Relaxed structures from a DFT study of interstitial B at the 30° Shockley partial in C (Fd-3m)

They can include metastable forms and reference structures, such as a clean host or a free molecule. Learned potentials proposed many of the starting structures, and made any amorphous part.

The defect in the perfect supercell (BC576, charge -1), relaxed in r2SCAN:
577
Lattice="13.0796 -12.3316 0 13.0796 12.3316 0 0 0 10.0687" pbc="T T T"
C 13.077 -10.795 -0.001
C 14.53 -10.279 0
C 10.171 -8.737 0
C 14.53 -8.738 0
C 11.623 -8.225 0
C 15.982 -8.222 0
C 7.267 -6.679 0
C 11.622 -6.684 0
C 15.977 -6.681 0.002
C 8.719 -6.167 0
C 13.073 -6.169 0.001
C 17.424 -6.159 0.005
C 8.718 -4.626 0
C 13.068 -4.628 0.002
C 17.37 -4.615 0.029
C 5.816 -4.11 0
C 10.169 -4.114 0
C 14.514 -4.112 0.004
C 18.787 -4.099 0.028
C 5.815 -2.569 0
C 10.169 -2.573 0
C 14.518 -2.57 0.002
C 23.247 -2.594 0.003
C 18.84 -2.536 0.018
C 2.91 -2.055 0
C 7.266 -2.056 0
C 11.621 -2.061 0
C 15.967 -2.052 0.003
C 20.298 -1.966 0.026
C 2.908 -0.514 0
C 7.267 -0.515 0
C 11.624 -0.521 0
C 15.975 -0.51 0.002
C 20.311 -0.458 0.028
C 4.361 0.001 0
C 8.72 -0.004 0
C 13.077 -0.006 0.001
C 17.426 0.01 0.003
C 21.785 0.006 0.005
C 4.361 1.543 0
C 8.723 1.536 0.001
C 13.082 1.534 0.001
C 17.432 1.549 0.002
C 21.795 1.544 0.001
C 10.181 2.04 0.002
C 5.815 2.058 -0.001
C 14.534 2.052 0.001
C 18.885 2.067 0.003
C 23.248 2.053 0
C 5.817 3.602 -0.001
C 10.189 3.572 0.006
C 14.539 3.592 0.001
C 18.89 3.603 0.001
C 11.642 4.094 0.003
C 15.99 4.11 0.001
C 20.345 4.112 0.001
C 11.652 5.633 0.006
C 7.285 5.662 0.004
C 15.994 5.651 0
C 8.791 6.083 0.046
C 13.1 6.155 0.003
C 17.444 6.167 0
C 13.108 7.699 0.005
C 17.446 7.708 0
C 10.272 8.178 0.045
C 14.55 8.217 0.002
C 14.539 9.76 0
C 13.077 12.326 -0.001
C 8.911 7.568 0.122
C 19.615 -4.625 1.234
C 21.095 -4.13 1.228
C 21.07 -2.57 1.233
C 12.35 -10.281 1.258
C 12.35 -8.739 1.259
C 16.713 -8.734 1.258
C 9.444 -8.223 1.259
C 13.802 -8.225 1.259
C 9.444 -6.682 1.259
C 13.8 -6.684 1.26
C 18.166 -6.677 1.257
C 6.541 -6.165 1.259
C 10.896 -6.169 1.259
C 15.249 -6.168 1.262
C 6.542 -4.624 1.258
C 10.894 -4.628 1.259
C 15.233 -4.624 1.27
C 7.992 -4.112 1.258
C 12.344 -4.115 1.26
C 16.671 -4.109 1.273
C 3.637 -2.569 1.258
C 7.992 -2.571 1.258
C 12.345 -2.574 1.26
C 16.688 -2.563 1.267
C 5.088 -2.055 1.258
C 9.444 -2.059 1.258
C 13.796 -2.058 1.26
C 22.523 -2.065 1.253
C 18.137 -2.039 1.267
C 0.727 -0.517 1.258
C 5.088 -0.513 1.258
C 9.446 -0.519 1.259
C 13.801 -0.518 1.26
C 18.148 -0.498 1.267
C 22.52 -0.519 1.256
C 2.18 -0.001 1.258
C 6.54 0 1.258
C 10.9 -0.009 1.259
C 15.252 0 1.26
C 19.601 0.033 1.273
C 23.975 -0.006 1.257
C 2.179 1.54 1.258
C 6.541 1.541 1.258
C 10.905 1.528 1.261
C 15.257 1.54 1.26
C 23.976 1.536 1.258
C 19.607 1.56 1.27
C 12.358 2.045 1.26
C 3.633 2.056 1.258
C 7.995 2.05 1.259
C 16.709 2.059 1.26
C 21.068 2.059 1.261
C 8.001 3.59 1.261
C 12.364 3.584 1.261
C 16.714 3.599 1.26
C 21.071 3.598 1.26
C 5.088 4.113 1.258
C 9.469 4.073 1.277
C 13.816 4.104 1.26
C 18.166 4.115 1.26
C 9.481 5.591 1.286
C 13.821 5.645 1.261
C 18.169 5.654 1.259
C 10.934 6.14 1.273
C 6.545 6.168 1.254
C 15.271 6.163 1.26
C 10.967 7.692 1.286
C 15.274 7.705 1.26
C 12.394 8.21 1.276
C 16.721 8.221 1.259
C 12.361 9.755 1.261
C 13.811 10.274 1.259
C 13.078 -10.794 2.517
C 14.532 -10.278 2.517
C 10.171 -8.739 2.517
C 14.531 -8.737 2.517
C 11.623 -8.225 2.517
C 15.985 -8.222 2.517
C 7.267 -6.679 2.518
C 11.622 -6.684 2.518
C 15.982 -6.681 2.518
C 8.718 -6.167 2.517
C 13.073 -6.17 2.518
C 17.438 -6.165 2.517
C 8.717 -4.626 2.517
C 13.067 -4.628 2.521
C 17.43 -4.624 2.517
C 5.817 -4.11 2.517
C 10.168 -4.114 2.517
C 14.514 -4.114 2.522
C 18.894 -4.111 2.51
C 5.815 -2.569 2.517
C 10.169 -2.573 2.517
C 14.52 -2.571 2.521
C 18.886 -2.568 2.514
C 23.255 -2.577 2.516
C 2.911 -2.055 2.517
C 7.266 -2.056 2.517
C 11.62 -2.061 2.517
C 15.971 -2.053 2.522
C 20.344 -2.062 2.509
C 2.908 -0.514 2.517
C 7.266 -0.516 2.517
C 11.624 -0.523 2.517
C 15.976 -0.512 2.521
C 20.339 -0.511 2.517
C 24.705 -0.519 2.516
C 4.361 0.001 2.517
C 8.719 -0.005 2.517
C 13.077 -0.006 2.517
C 17.429 0.007 2.521
C 21.795 -0.004 2.517
C 4.361 1.542 2.517
C 8.722 1.534 2.518
C 13.082 1.533 2.518
C 17.434 1.548 2.521
C 21.796 1.54 2.517
C 10.181 2.037 2.522
C 5.814 2.055 2.517
C 14.534 2.052 2.518
C 18.886 2.068 2.522
C 23.25 2.051 2.517
C 5.815 3.597 2.517
C 10.187 3.569 2.525
C 14.539 3.592 2.518
C 18.89 3.604 2.521
C 7.271 4.108 2.517
C 11.641 4.094 2.522
C 15.99 4.111 2.518
C 20.345 4.113 2.518
C 7.272 5.649 2.517
C 11.649 5.635 2.524
C 15.995 5.651 2.517
C 8.733 6.149 2.521
C 13.1 6.157 2.522
C 17.445 6.168 2.517
C 8.728 7.699 2.519
C 13.109 7.702 2.525
C 17.447 7.709 2.517
C 10.191 8.211 2.52
C 14.552 8.218 2.522
C 14.54 9.761 2.518
C 11.629 10.27 2.517
C 13.079 12.328 2.517
C 12.351 -10.28 3.776
C 12.35 -8.739 3.776
C 16.713 -8.735 3.776
C 9.444 -8.224 3.776
C 13.803 -8.224 3.776
C 9.444 -6.683 3.776
C 13.801 -6.683 3.776
C 18.167 -6.679 3.776
C 6.541 -6.164 3.776
C 10.895 -6.17 3.776
C 15.255 -6.168 3.776
C 6.542 -4.624 3.776
C 10.892 -4.628 3.776
C 15.249 -4.627 3.776
C 19.621 -4.625 3.776
C 7.992 -4.112 3.776
C 12.341 -4.116 3.776
C 16.707 -4.111 3.776
C 21.082 -4.12 3.776
C 3.638 -2.568 3.776
C 7.992 -2.571 3.776
C 12.344 -2.574 3.776
C 16.704 -2.569 3.776
C 21.072 -2.575 3.775
C 5.089 -2.054 3.776
C 9.443 -2.06 3.776
C 13.795 -2.058 3.776
C 18.161 -2.056 3.776
C 22.526 -2.063 3.775
C 0.728 -0.516 3.776
C 5.088 -0.513 3.776
C 9.445 -0.52 3.776
C 13.8 -0.518 3.776
C 18.159 -0.512 3.776
C 22.523 -0.519 3.775
C 2.18 -0.001 3.776
C 6.54 -0.001 3.776
C 10.9 -0.011 3.776
C 15.252 0.001 3.776
C 19.615 0 3.776
C 23.977 -0.006 3.776
C 2.18 1.54 3.776
C 6.541 1.54 3.776
C 10.905 1.523 3.776
C 15.257 1.541 3.776
C 19.615 1.546 3.776
C 23.977 1.537 3.776
C 12.358 2.043 3.776
C 3.633 2.055 3.776
C 7.995 2.05 3.776
C 16.709 2.06 3.776
C 21.07 2.055 3.776
C 7.998 3.591 3.776
C 12.365 3.582 3.776
C 16.714 3.6 3.776
C 21.071 3.596 3.776
C 5.088 4.111 3.776
C 9.457 4.094 3.776
C 13.817 4.103 3.776
C 18.166 4.118 3.776
C 9.457 5.638 3.776
C 13.824 5.644 3.776
C 18.169 5.656 3.776
C 6.544 6.165 3.776
C 10.915 6.154 3.776
C 15.273 6.163 3.776
C 10.915 7.699 3.776
C 15.278 7.706 3.776
C 12.371 8.215 3.776
C 16.724 8.222 3.776
C 12.359 9.757 3.776
C 13.811 10.274 3.776
C 13.078 -10.794 5.034
C 14.532 -10.278 5.034
C 10.171 -8.739 5.034
C 14.531 -8.737 5.034
C 11.623 -8.225 5.034
C 15.985 -8.222 5.035
C 7.267 -6.679 5.034
C 11.622 -6.684 5.034
C 15.983 -6.68 5.034
C 8.718 -6.167 5.034
C 13.073 -6.17 5.033
C 17.438 -6.165 5.035
C 8.717 -4.626 5.034
C 13.067 -4.628 5.031
C 17.431 -4.624 5.035
C 5.817 -4.11 5.035
C 10.168 -4.114 5.034
C 14.514 -4.114 5.029
C 18.895 -4.111 5.042
C 5.815 -2.569 5.035
C 10.169 -2.573 5.034
C 14.52 -2.571 5.031
C 18.886 -2.568 5.038
C 23.255 -2.577 5.035
C 2.911 -2.055 5.034
C 7.266 -2.056 5.035
C 11.62 -2.062 5.034
C 15.971 -2.053 5.03
C 20.344 -2.061 5.041
C 2.908 -0.514 5.034
C 7.266 -0.516 5.035
C 11.624 -0.523 5.034
C 15.976 -0.512 5.031
C 20.339 -0.511 5.034
C 24.705 -0.519 5.035
C 4.361 0.001 5.035
C 8.719 -0.005 5.034
C 13.077 -0.006 5.034
C 17.429 0.007 5.03
C 21.795 -0.004 5.034
C 4.361 1.542 5.035
C 8.722 1.534 5.034
C 13.082 1.533 5.034
C 17.434 1.548 5.031
C 21.796 1.54 5.034
C 10.181 2.037 5.029
C 5.814 2.056 5.035
C 14.534 2.052 5.034
C 18.886 2.068 5.029
C 23.25 2.051 5.034
C 5.815 3.597 5.035
C 10.187 3.57 5.027
C 14.539 3.592 5.034
C 18.89 3.604 5.031
C 7.271 4.108 5.035
C 11.641 4.094 5.029
C 15.991 4.111 5.034
C 20.345 4.113 5.033
C 7.273 5.65 5.036
C 11.649 5.635 5.027
C 15.995 5.651 5.034
C 8.733 6.15 5.032
C 13.1 6.157 5.029
C 17.445 6.168 5.034
C 8.728 7.699 5.033
C 13.11 7.702 5.026
C 17.447 7.709 5.034
C 10.191 8.211 5.031
C 14.552 8.218 5.029
C 14.54 9.761 5.033
C 11.629 10.27 5.034
C 13.079 12.328 5.035
C 12.35 -10.281 6.293
C 12.35 -8.739 6.293
C 16.713 -8.734 6.294
C 9.444 -8.223 6.292
C 13.802 -8.225 6.293
C 9.444 -6.682 6.293
C 13.8 -6.684 6.292
C 18.166 -6.676 6.295
C 6.541 -6.165 6.293
C 10.896 -6.169 6.293
C 15.249 -6.167 6.29
C 6.542 -4.624 6.293
C 10.894 -4.628 6.292
C 15.233 -4.624 6.282
C 19.616 -4.625 6.319
C 7.992 -4.112 6.293
C 12.344 -4.115 6.292
C 16.671 -4.109 6.279
C 21.095 -4.128 6.324
C 3.637 -2.569 6.293
C 7.992 -2.571 6.293
C 12.345 -2.574 6.292
C 16.688 -2.563 6.284
C 21.07 -2.569 6.317
C 5.088 -2.055 6.293
C 9.444 -2.059 6.293
C 13.796 -2.058 6.291
C 22.523 -2.064 6.297
C 18.137 -2.039 6.284
C 0.727 -0.517 6.293
C 5.088 -0.513 6.293
C 9.445 -0.519 6.293
C 13.801 -0.518 6.292
C 18.148 -0.498 6.284
C 22.521 -0.519 6.295
C 2.18 -0.001 6.293
C 6.54 0 6.293
C 10.9 -0.009 6.292
C 15.252 0 6.291
C 19.601 0.033 6.278
C 23.975 -0.006 6.294
C 2.18 1.54 6.293
C 6.541 1.541 6.293
C 10.905 1.528 6.291
C 15.258 1.54 6.292
C 23.976 1.537 6.293
C 19.607 1.56 6.281
C 12.358 2.045 6.292
C 3.633 2.056 6.293
C 7.995 2.051 6.293
C 16.709 2.059 6.291
C 21.068 2.059 6.29
C 8.001 3.59 6.291
C 12.364 3.584 6.29
C 16.714 3.599 6.292
C 21.071 3.598 6.291
C 5.088 4.113 6.294
C 9.468 4.074 6.276
C 13.816 4.104 6.291
C 18.166 4.115 6.291
C 9.481 5.592 6.266
C 13.822 5.645 6.29
C 18.169 5.654 6.292
C 10.934 6.141 6.278
C 6.545 6.168 6.298
C 15.271 6.163 6.291
C 10.968 7.693 6.265
C 15.274 7.705 6.291
C 12.395 8.211 6.275
C 16.721 8.221 6.292
C 12.361 9.755 6.29
C 13.811 10.274 6.292
C 8.913 7.572 7.43
C 17.425 -6.159 7.547
C 17.371 -4.614 7.524
C 14.514 -4.112 7.548
C 18.788 -4.1 7.525
C 14.518 -2.57 7.549
C 23.248 -2.593 7.547
C 18.841 -2.536 7.534
C 15.967 -2.052 7.548
C 20.297 -1.965 7.524
C 15.975 -0.51 7.55
C 20.311 -0.458 7.523
C 17.426 0.011 7.548
C 21.785 0.007 7.546
C 17.432 1.549 7.549
C 10.181 2.04 7.549
C 18.885 2.067 7.548
C 10.189 3.572 7.546
C 18.89 3.603 7.55
C 11.642 4.094 7.548
C 11.652 5.633 7.546
C 7.285 5.663 7.548
C 8.791 6.085 7.507
C 13.1 6.155 7.548
C 13.108 7.699 7.546
C 10.274 8.179 7.505
C 14.55 8.217 7.549
C 13.077 -10.795 7.552
C 14.531 -10.279 7.552
C 10.171 -8.737 7.551
C 14.53 -8.738 7.551
C 11.623 -8.225 7.551
C 15.982 -8.222 7.551
C 7.267 -6.679 7.551
C 11.622 -6.684 7.551
C 15.978 -6.681 7.55
C 8.719 -6.167 7.551
C 13.073 -6.169 7.551
C 8.718 -4.626 7.551
C 13.068 -4.628 7.55
C 5.816 -4.11 7.551
C 10.169 -4.114 7.551
C 5.815 -2.569 7.552
C 10.169 -2.573 7.551
C 2.91 -2.055 7.551
C 7.266 -2.056 7.552
C 11.621 -2.061 7.551
C 2.908 -0.514 7.552
C 7.267 -0.515 7.552
C 11.624 -0.521 7.551
C 24.701 -0.523 7.552
C 4.361 0.001 7.552
C 8.72 -0.004 7.551
C 13.077 -0.006 7.551
C 4.361 1.543 7.552
C 8.723 1.536 7.551
C 13.082 1.534 7.551
C 21.795 1.544 7.55
C 5.815 2.058 7.552
C 14.534 2.052 7.551
C 23.248 2.053 7.551
C 5.818 3.602 7.553
C 14.539 3.592 7.551
C 7.275 4.115 7.554
C 15.99 4.11 7.551
C 20.345 4.112 7.551
C 15.994 5.651 7.551
C 17.444 6.167 7.551
C 17.446 7.708 7.551
C 14.539 9.76 7.551
C 11.624 10.264 7.553
C 13.077 12.326 7.552
C 12.348 -10.282 8.81
C 12.349 -8.74 8.81
C 16.713 -8.732 8.81
C 9.444 -8.223 8.81
C 13.802 -8.225 8.81
C 9.444 -6.682 8.81
C 13.8 -6.683 8.81
C 18.166 -6.664 8.811
C 6.541 -6.165 8.81
C 10.896 -6.169 8.81
C 15.25 -6.167 8.81
C 19.622 -6.124 8.811
C 6.542 -4.624 8.81
C 10.894 -4.628 8.81
C 15.236 -4.623 8.81
C 19.41 -4.549 8.812
C 7.992 -4.112 8.81
C 12.344 -4.115 8.81
C 16.673 -4.104 8.81
C 20.52 -3.725 8.809
C 3.637 -2.569 8.81
C 7.992 -2.571 8.81
C 12.346 -2.574 8.81
C 16.687 -2.561 8.81
C 20.929 -2.403 8.808
C 5.088 -2.055 8.81
C 9.444 -2.059 8.81
C 13.796 -2.058 8.81
C 22.486 -2.076 8.809
C 18.131 -2.034 8.81
C 0.727 -0.518 8.81
C 5.088 -0.513 8.81
C 9.446 -0.519 8.81
C 13.801 -0.517 8.81
C 18.146 -0.498 8.81
C 22.509 -0.524 8.809
C 2.18 -0.001 8.81
C 6.54 0 8.81
C 10.9 -0.009 8.81
C 15.252 0.001 8.81
C 19.597 0.03 8.81
C 23.969 -0.009 8.81
C 2.18 1.541 8.81
C 6.542 1.542 8.81
C 10.905 1.529 8.81
C 15.257 1.541 8.81
C 23.973 1.535 8.81
C 19.607 1.557 8.81
C 12.358 2.045 8.81
C 3.634 2.057 8.81
C 7.997 2.052 8.81
C 16.709 2.059 8.81
C 21.067 2.059 8.81
C 8.003 3.593 8.81
C 12.364 3.584 8.81
C 16.714 3.599 8.81
C 21.07 3.598 8.81
C 5.088 4.12 8.81
C 9.47 4.08 8.81
C 13.815 4.104 8.81
C 18.166 4.115 8.81
C 9.491 5.598 8.81
C 13.821 5.644 8.81
C 18.169 5.654 8.81
C 10.935 6.14 8.81
C 15.27 6.163 8.81
C 10.965 7.681 8.81
C 15.273 7.705 8.81
B 8.527 7.842 8.811
C 12.39 8.207 8.81
C 16.721 8.221 8.81
C 12.359 9.752 8.81
C 13.81 10.272 8.81
C 24.701 -0.523 10.067
C 7.274 4.114 10.067
C 11.624 10.264 10.066
